Computed values

CaZn2AsSb (P3m1) | r2SCAN | mean density of states in a window of roughly ±0.4 eV centred on EF: 0.029 states/eV per atom